Simulation summary

Crystal  Space group  Case  Functional  Remark  Result
Mo substituting for Si at the coincidence interface of Si-terminated CoSi2(111) with Ru(0001)  -  substituting for Si 1.0 Å from the interface plane, one solute atom per 0.86 nm², matched at 7:13 surface cells, rotated by 5.2°, Ru strained by 2% and 2%  DFT (r2SCAN)  not checked against measurements; an idealized interface, with no sites tried inside the Ru  solute segregation energy, referenced to a substitutional site in bulk CoSi2 (negative values favour segregation) 1.10 eV
rutile SnO2  -  antimony dopant on a tin site paired with an indium dopant on a tin site, charge +1, spin 1/2, about Cs symmetry, nucleus: O with 2 Sn at 2.15 to 2.17 Å and 1 In at 2.28 Å, with the most spin  hybrid DFT (HSE06)  -  ¹⁷O isotropic hyperfine coupling constant -52.1 MHz; anisotropic ¹⁷O hyperfine coupling constant b (A∥ = a + 2b) -131 MHz; ¹⁷O nuclear quadrupole coupling e²Qq/h -13.5 MHz; asymmetry parameter η 0.28; integrated spin magnetization in the atom's Voronoi volume 0.895 electrons; integrated s spin density inside the atomic PAW sphere 0.013 electrons
elementary step cyclo[C(CH2)CHCHCHCH]* → cyclo[C(CH)CHCHCHCH]* + H* on the Hf/N-terminated HfN(100) surface  -  -  rev-vdW-DF2  this method missed its lab check  activation energy from the adsorbed reactant 1.80 eV; transition-state level on the energy profile, with the gas-phase reactant as zero -1.47 eV
amorphous 2:3:1 indium-gallium-zinc oxide  -  Ga atom (bonded to 5 O; 2.68 Å from the defect) at interstitial H (charge -1; as a hydroxyl; nearest metals Zn at 2.4 Å, In at 2.5 Å, In at 2.5 Å, Ga at 2.7 Å and Ga at 2.7 Å)  LAK on r2SCAN geometries  such values missed their lab check; a learned potential made the glass; metals trap two of the electrons, and in HSE06 such forms are almost never as stable as charge +1  ⁷¹Ga QCC (C_Q) 19.9 MHz
Nb2O5 with an amorphous structure  -  one N2 molecule, most stable location in one simulation box, center-to-nearest-atom distance in undisturbed glass: 1.13 Å, shortest contact: N···O 2.66 Å  rev-vdW-DF2 on r2SCAN+rVV10 geometries  not checked against measurements; a learned potential made the glass; bonds of the glass change; the energy may include a settling of the glass  solution energy (relative to the free gas, negative if bound) -0.33 eV
β-phase Si3N4 (0001) surface with areal densities of 6.0 NH2/nm² and 6.0 NH/nm²  -  band of the wag of NH2 bonded to Hf and Si (mixed with the twist of NH2 bonded to Hf and Si; the highest in wavenumber of 4 such; one mode per cell) at the reacting site after the step N-H* + HfI4 → N-HfI3* + HI, simulation cell of 1.5 nm²  rev-vdW-DF2  such values missed their lab check in r2SCAN+rVV10; the product may have lower forms  harmonic vibrational frequency 1050 1/cm
transition state for diffusion of O into the Si-terminated hexagonal MoSi2(10-11) surface  -  1.4 oxygen atoms nm⁻², on the path linking the energetically preferred surface and subsurface (to 2.15 Å depth) positions  rev-vdW-DF2  the saddle leads to a state with a displaced host atom  Δr_max (host atoms) 1.58 Å; elastic energy of the host crystal 1.86 eV
gas-phase ligand-exchange reaction GeH4 + Al(C2H5)3 → GeH3CH2CH3 + AlH(C2H5)2  -  -  transition-state theory with Eckart tunneling on PW6B95-D3(BJ)//ωB97X-D3(BJ)  not checked against measurements  log10 k at 100 °C (high-pressure limit, k in cm³ molecule⁻¹ s⁻¹) -28.0; log10 k at 200 °C (high-pressure limit, k in cm³ molecule⁻¹ s⁻¹) -25.1; log10 k at 300 °C (high-pressure limit, k in cm³ molecule⁻¹ s⁻¹) -23.1; log10 k at 400 °C (high-pressure limit, k in cm³ molecule⁻¹ s⁻¹) -21.7
surface reaction CCCHO(ads) + O(ads) → CCCO(ads) + OH(ads) on Rh(100)  -  -  harmonic transition-state theory on rev-vdW-DF2  this method missed its lab check on barriers  common logarithm of the rate constant of the forward reaction in s⁻¹ per site, at 200 °C and unit coverages 0.4; common logarithm of the rate constant of the forward reaction in s⁻¹ per site, at 300 °C and unit coverages 2.8; common logarithm of the rate constant of the forward reaction in s⁻¹ per site, at 400 °C and unit coverages 4.4; log10(k_rev/s⁻¹) at 300 °C, per site at unit coverages 2.7
gas-phase dissociative electron attachment e⁻ + In(SiMe3)Cl2 → InCl2 + SiMe3⁻  -  -  CCSD(T)//ωB97X-D3(BJ)  not checked against measurements  thermodynamic threshold (T = 0 K) 1.96 eV
a shorted capacitor of wurtzite AlN (0001) between Ti-ended TiN(111) electrodes  -  8 cation planes thick, rock-salt TiN strained to fit the film, abrupt single-domain model, with 2/3 N added for each outermost cation at its top interface  PBEsol on r2SCAN+rVV10 geometries  not checked against measurements; an electrode reconstructed; such voltages were far off in lab checks, mostly with the wrong sign  built-in bias from the top-minus-bottom electron barrier difference at zero electric displacement 0.66 V
clean RuO2(110)  -  ordered monolayer of the sulfonic acid C8H18O3S (R-SO3H → RSO3* + H*, R = octyl, H* on a surface anion), packing density 5.1 molecules/nm², 2 per supercell  optB88-vdW on rev-vdW-DF2 geometries  this kind of calculation missed its lab check; r2SCAN+rVV10's magnetism here may be an artefact; such changes were mostly too negative; noisy by about 0.05 eV; not every molecule is bonded to the surface; protons moved, so the layer isn't quite the equation's product; without spin, though the layer may be magnetic  Φ_coated − Φ_uncoated -0.82 eV
amorphous Ga2O3  -  Ga atom (bonded to 4 O; 3.31 Å from the defect) at interstitial H (charge -1; as a hydroxyl; nearest metals Ga at 2.4 Å, Ga at 2.4 Å, Ga at 2.9 Å, Ga at 3.3 Å and Ga at 3.4 Å)  HSE06 on r2SCAN geometries  such values missed their lab check; a learned potential made the glass; metals trap two of the electrons; includes a lasting rearrangement of the glass  ⁷¹Ga QCC (C_Q) 9.8 MHz
amorphous GeSe2  -  one triplet O2 molecule, at one cell's bottleneck, centred 2.47 Å from the nearest atom of the undisturbed glass, closest contact O to Se 3.01 Å, at the transition state  r2SCAN+rVV10  a learned potential made the glass; the search can miss sites where the gas takes an electron or reacts; the top is approximate, as no saddle converged  largest harmonic wavenumber of the guest species with the host immobilized 1540 1/cm; 2nd highest harmonic normal-mode frequency of the gas species with the glass network fixed 170 1/cm; harmonic vibrational frequency of the guest's 3rd highest mode with the glass atoms frozen 140 1/cm; 4th highest harmonic frequency of the guest (host atoms fixed) 100 1/cm; 5th highest harmonic frequency of the guest (host atoms fixed) 80 1/cm
amorphous In-Zn oxide (In:Zn = 2:1)  -  Zn atom (bonded to 4 O; 2.84 Å from the defect) at an O vacancy with one H 3.7 Å away (charge -1; as H on metal; the missing O was bonded to 1 In and 2 Zn; the metals nearest to the vacant site are Zn at 1.7 Å, In at 1.8 Å, Zn at 1.8 Å, Zn at 3.0 Å and In at 3.4 Å)  LAK on r2SCAN geometries  such values missed their lab check; a learned potential made the glass; it may ionize in a larger cell; metals trap two of the electrons, and in HSE06 such forms are almost never as stable as charge +1  ⁶⁷Zn C_Q 23.1 MHz
TiGe2  Fddd, orthorhombic  cleavage along the (001) plane, C54 phase, b < a < c, cleaved at the 2.19 Å interlayer spacing, both surfaces terminated by Ti and Ge  DFT (r2SCAN)  -  decohesion stress at 1.4 Å opening without atomic relaxation 10.5 GPa; decohesion stress at 1.9 Å opening without atomic relaxation 4.41 GPa; decohesion stress at 2.6 Å opening without atomic relaxation 2.01 GPa; decohesion stress at 3.6 Å opening without atomic relaxation 0.46 GPa